- free-standing ZrO₂ slab (parent phase: tetragonal P42/nmc, orientation: (110), cation layers: 6), HCl adsorbed on both surfaces at 2 per 26 Å² each, indexed to lattice parameters 3.6, 3.6 and 5.2 Å: r²SCAN+rVV10 (remark: not checked against measurements; it may have no barrier to the lower form; sensitive to the arrangement of H; only metastable; the k-mesh can miss a band edge) ionisation energy (mean of both faces) 8.12 eV, electron affinity (mean of both faces) 4.29 eV, calculated band gap (counting any surface states) 3.82 eV
- reaction in water with HF and Si(OH)₃(OB(OH)₂) as reactants and BF(OH)₂ and Si(OH)₄ as products, undissociated species, c = 1 mol/L, pure H2O as implicit solvent only: ωB97M-V/C-PCM//B3LYP-D4 (remark: ωB97M-V favors borates' fluorination far too much, to judge by measurements) Gibbs energy of reaction at 25 °C -20.8 kJ/mol
- anyuiite (Pb₂Au), cell and coordinates from the r²SCAN meta-GGA: r²SCAN with spin–orbit coupling + Boltzmann transport with a constant mean free path (remark: the same calculation in r2SCAN missed its lab check) ordinary weak-field Hall coefficient at 295 K (negative if electron-like) (field along a) -1.13 ×10⁻¹⁰ m³/C, ordinary weak-field Hall coefficient at 295 K (negative if electron-like) (field along c) 2.68 ×10⁻¹⁰ m³/C, ordinary weak-field Hall coefficient at 295 K (negative if electron-like) (averaged over directions) 0.144 ×10⁻¹⁰ m³/C
- amorphous SiO₂ with 4.1×10¹⁴ OH/cm², trimethylindium adsorbed on a full inhibitor layer of (dimethylamino)trimethylsilane (bound by SiMe3(NMe2) + H* → SiC3H9* + C2H7N; 2.8 per nm²), less one molecule per cell,, 1.45 nm² surface unit cell, gas-phase pressure of 10 Pa: transition-state theory on r²SCAN+rVV10 (remark: not checked against measurements; one patch of a glass that a learned potential made; the slab has a lower form; with estimated vibrations) log10 of the equilibrium fractional coverage by the intact molecule, ignoring reactions (250 °C) -8.2
- bare (110) face of molybdenum, reaction AlMe3 → AlMe2* + Me* (AlMe3 = trimethylaluminium), A = 1.12 nm² per cell: rev-vdW-DF2//r²SCAN+rVV10 (remark: not checked against measurements) reaction energy (from the separated reactants to the adsorbed products) -2.39 eV
- oxidative addition reaction Ir(acac)(CO)₂ + SiH₂Cl₂ → IrH(SiHCl₂)(acac)(CO)₂ in the gas phase, acac: acetylacetonate: ωB97M-V//ωB97X-D3(BJ) Eckart tunneling factor at the highest transition state (100 °C) 1, Eckart tunneling factor at the highest transition state (200 °C) 1, Eckart tunneling factor at the highest transition state (300 °C) 1, Eckart tunneling factor at the highest transition state (400 °C) 1
- bare NiSi(010), in the setting Pnma, whose b is the shortest axis, surface Si atom (bonded to 4 Ni and Si, and to Si of the adsorbate; 0.1 Å above the adsorbate-free surface's top heavy atom) beside reacted SiHCl3 (split into Cl2HSi (on Ni and Si) and Cl (on Si)), coverage 0.89 per nm²: r²SCAN ΔSCF on r²SCAN+rVV10 geometries (remark: its lab check passed, but had no case like this; the thin slab distorts; the surface is metastable, as it has a lower form; other products may be lower) core-level Si 2p3/2 binding energy (from the Fermi level, calibrated to one measured line) 99.18 eV, core-level Si 2p3/2 binding-energy shift (relative to the substrate's own line) -0.39 eV, initial-state part of the Si 2p3/2 shift (relative to the substrate's own line) -0.43 eV, final-state (screening) part of the Si 2p3/2 shift (relative to the substrate's own line) 0.04 eV
- bare (110) face of tungsten, reaction WCl5 → WCl5* (between the inhibitors) at a full inhibitor layer of butanethiol (bound by BuSH → C4H9* + S* + ½ H2; 2.7 per nm²), 1.48 nm² surface unit cell, gas-phase pressure of 10 Pa: transition-state theory on optB88-vdW//r²SCAN+rVV10 (remark: not checked against measurements; from a constrained structure, not a true saddle; the adsorbed precursor is ionized, so this holds only at about one per cell; the inhibitors move aside, over an unknown barrier; the product can fall back, so it assumes a further step that takes 1 s; the top may be a constrained point on the way into the layer; with estimated vibrations) log10 of the net rate per site in s⁻¹, ignoring competing reactions (250 °C) 4.1, log10 of the net rate per site in s⁻¹, ignoring competing reactions (400 °C) 2.2, log10 of the net rate per site in s⁻¹, ignoring competing reactions (550 °C) -0.7
- aqueous-phase scission of the germanium–silicon bond in GeH(GeH₃)(SiH₃)-SiH₃ (a molecular model for SiGe) by the OH⁻ ion, direct reaction in 1 M etchant without forming an adduct, 3 extra explicit solvent waters: ωB97M-V/SMD//B3LYP-D4 (remark: this method missed its lab check; no saddle was found, so a constrained structure stands in for it) electronic energy of the first transition state relative to the separated reactants (Ge-O forms, Ge-Si breaks and H transfer) 64.9 kJ/mol
- single Ca atom on freestanding 1H-phase WS₂ monolayer with two S vacancies on opposite faces at nearest sites: r²SCAN+rVV10 (remark: this method missed its lab check) binding energy (at its deepest site, against the free atom, positive if bound) 3.42 eV, energy relative to the free atom (at the transition state for passing through) 3.83 eV, energy relative to bulk Ca (at its deepest site) -1.19 eV, energy relative to bulk Ca (at the transition state for passing through) 6.07 eV, energy relative to an adatom on the pristine sheet (at its deepest site) -2.21 eV, energy relative to an adatom on the pristine sheet (at the transition state for passing through) 5.05 eV
- two-atom system of uncharged H and Sb in free space, most stable electronic state found, E = 0 for the dissociated atoms: scalar-relativistic PBE0 (remark: not checked against measurements) interaction energy (0.6 Å apart) 70.84 eV, interaction energy (0.7 Å apart) 43.53 eV, interaction energy (0.8 Å apart) 26.92 eV, interaction energy (0.9 Å apart) 16.21 eV, interaction energy (1 Å apart) 9.180 eV, interaction energy (1.1 Å apart) 4.569 eV
- CH2CNHC adsorbed on Rh(111): rev-vdW-DF2 net Bader charge on the adsorbate -0.42 e, work function change on adsorption (one adsorbate per 1.01 nm²) -0.78 eV, highest harmonic wavenumber of the adsorbate 3322 cm-1
- elementary step Co(cyclo[C(CHCH₃)CHCHCHCH])* → Co* + cyclo[C(CHCH₃)CHCHCHCH]* over CoAl(110) with mixed Al/Co termination: rev-vdW-DF2 (remark: this method missed its lab check; the program warned about an electronic state; the barrier may be far too high, as the path may not begin at the reactant's lowest pose) activation barrier from the adsorbed reactant 0.93 eV
- the reaction AlH2(CH3CH(CH3)O)* → AlH(CH3CH(CH3)O)* + H* on Al-terminated γ-TiAl(110): RPBE//rev-vdW-DF2 (remark: this method puts whole depositions too far uphill) reaction energy (each species adsorbed separately) -0.32 eV
- Sc-substituted GaN in the zinc blende structure, with a Sc cation site fraction of 50%, zero pressure, one Ga₂₄Sc₂₄N₄₈ SQS: LDA (remark: not checked against measurements) energy relative to the wurtzite phase 30.3 meV per formula unit
- MFM capacitor at 0 V (ferroelectric: tetragonal P4mm PbTiO₃ (001), both electrodes: Pd (001)), 17 cation planes thick, ending in TiO2, fcc Pd strained to fit the film, abrupt single-domain model, planes counted from the interface that the polarization points away from: r²SCAN+rVV10 (remark: not checked against measurements) density of states at the Fermi level in cation plane 7 3.2e-06 per eV per cation, density of states at the Fermi level in cation plane 8 6.4e-07 per eV per cation, density of states at the Fermi level in cation plane 9 1.5e-06 per eV per cation, density of states at the Fermi level in cation plane 10 1.7e-06 per eV per cation, density of states at the Fermi level in cation plane 11 3.1e-05 per eV per cation, density of states at the Fermi level in cation plane 12 2.3e-05 per eV per cation
- amorphous 10:1:1 indium-gallium-zinc oxide, In atom (with a share of the trapped electrons; neighbours O at 2.12, 2.13, 2.15 and 2.35 Å; nearest metal Zn at 3.00 Å; 2.68 Å from the defect) at interstitial H (charge -1; as a hydroxyl; nearest metals In at 2.6 Å, In at 2.7 Å, In at 2.7 Å, In at 2.8 Å and In at 2.9 Å): r2SCAN (remark: a learned potential made the glass; it may ionize in a larger cell; metals trap two of the electrons, and in HSE06 such forms are almost never as stable as charge +1) gain of s electrons in the atom's sphere (relative to the same atom without the defect) 0.07
- gas-phase dissociation MoO2Cl(NEt2) → MoOCl(NEt2) + O: r²SCAN-D4//ωB97X-D3(BJ) (remark: not checked against measurements; a ground state's spin is unsure) bond dissociation energy at 0 K 6.82 eV
- Cu in No. 225, Al_Cu–Si_Cu defect pair, supercell, N_sites = 108: r2SCAN Al-Si distance (in the most stable configuration found) 4.40 Å
- amorphous 1:3:2 indium-gallium-zinc oxide, O atom (bonded to 1 In and 2 Ga; 3.65 Å from the defect) at interstitial H (charge +1; as a hydroxyl; nearest metals Ga at 2.5 Å, Zn at 2.7 Å, In at 2.8 Å, Ga at 3.4 Å and Ga at 3.4 Å): HSE06 on r²SCAN geometries (remark: such values missed their lab check; a learned potential made the glass) quadrupole coupling C_Q of ¹⁷O 6.25 MHz
- O_N substitutional defect in freestanding single-layer β-ZrNCl: rev-vdW-DF2 (remark: a shallow level, mostly set by the cell's size; depends on the cell's size; such values missed their lab check) transition level above valence band (+1/0) 1.59 eV, transition level below conduction band (+1/0) 0.33 eV, transition level relative to the vacuum level (+1/0) -5.29 eV
- freestanding monolayer h-BN with Sn substituted at the B site: r²SCAN+rVV10 (remark: the conduction band edge is a weakly bound state; such values missed their lab check) transition level below conduction band (0/-1) 3.19 eV
- monoclinic HfO2 in P21/c, interstitial Fe, charge +1, spin 3/2, about Ci symmetry, nucleus: O with 4 Hf at 2.16 to 2.26 Å, 3.11 Å from the atom with the most spin, mean of 2 alike: r²SCAN on HSE06 geometries net spin on the atom (in its Voronoi cell) -0.010 electrons
- a-SiCN:H (39 at.% H, Si₃₆N₂₂C₂₈H₅₄), reaction Si-CH3 + HF → Si-F + CH4 of one molecule with one Si-CH3 bond, for one typical 1.87 Å bond joining the target Si (neighbors: 1 H, 3 C) to the leaving C (neighbors: 3 H, 1 Si, angles to this bond 105°, 113° and 114°): PBE0-D3(BJ) on r²SCAN+rVV10 geometries (remark: not checked against measurements; the glass is a bond-switching model) energy of the molecule beside the bond before it reacts (relative to the free gas and the empty glass) -0.51 eV
- Al₃Os₂ in No. 139, single Os self-diffusion hop by the vacancy mechanism, 3.11 Å hop along (0, -1, 0) in fractional coordinates: PBEsol + a wind-force scattering model (remark: the same calculation in r2SCAN missed its lab check; its sign is often wrong in transition metals) electron-wind coefficient K, the wind's effective charge times the resistivity (negative if pushed along the electron flow) (current along the jump) -482 μΩ cm
- gas-phase reaction Cu(hfac)(vtms) + HF → CuF(vtms) + Hhfac, hfac: hexafluoroacetylacetonato, vtms: vinyltrimethylsilane: ωB97M(2)//PBE0-D3(BJ) (remark: not checked against measurements) reaction enthalpy at 298 K 94.0 kJ/mol
- freestanding (100)-oriented Hf₀.₅Zr₀.₅O₂ thin film 8 cation layers thick, cut from the ferroelectric orthorhombic Pca2_1 phase, clean slab, polar axis along c, alternating Hf/Zr layers, in-plane lattice constants optimized, areas and face polarity labels taken from the as-cut slab: r²SCAN+rVV10 (remark: not checked against measurements; the film left that phase as it relaxed, and what it became depends on the search) mean bond length in cation layer 7 (counted from the polarization's positive face) 2.119 Å, mean bond length in cation layer 8 (counted from the polarization's positive face) 2.068 Å
- MoI3 adsorbed on Si-terminated hexagonal MoSi2(10-11): detailed balance with unit sticking on optB88-vdW//rev-vdW-DF2 (remark: the same calculation in rev-vdW-DF2 missed its lab check on binding energies; the surface itself rearranges; some starts fell apart, so it may be short-lived) log10 of the desorption rate constant in s⁻¹ (200 °C) -26.4, log10 of the desorption rate constant in s⁻¹ (300 °C) -18.6, log10 of the desorption rate constant in s⁻¹ (400 °C) -13.1
- zinc blende GeSi, point defect Ga_Si, ordered approximant, net defect charge -1 e, 1×10²⁶ defects/m³, e-ph scattering omitted: r²SCAN + T-matrix and Boltzmann transport (remark: this method missed its lab check on dopants that give free carriers; the real, disordered material conducts heat much less well) reduction of the lattice thermal conductivity at 300 K 43 %, added thermal resistivity at 300 K 5.9 m K/kW
- an isolated pair of neutral K and Nb atoms, lowest electronic state found, the interaction energy over the bare nuclei's repulsion: scalar-relativistic r²SCAN (remark: not checked against measurements) screening function (0.25 Å apart) 0.186, screening function (0.3 Å apart) 0.148, screening function (0.35 Å apart) 0.120, screening function (0.4 Å apart) 0.0954, screening function (0.45 Å apart) 0.0764, screening function (0.5 Å apart) 0.0625
- bare (111) face of platinum, reaction MoO2Br2 → MoO2Br* + Br*, A = 1.07 nm² per cell: r²SCAN+rVV10 (remark: this method missed its lab check on barriers; its electronic state is in doubt; the adsorbed molecule has a nearly broken bond) activation barrier (from the adsorbed state) 0.92 eV
- wurtzite-phase AlN(0001) layer between two aluminum (001) contacts held at the same potential, 8 cation planes in the film, lattice mismatch taken up by straining the fcc aluminum, sharp-interface monodomain model: LDA on r²SCAN+rVV10 geometries (remark: not checked against measurements; an electrode reconstructed) out-of-plane electric field in the film (negative if it opposes the polarization) 0.0 MV/cm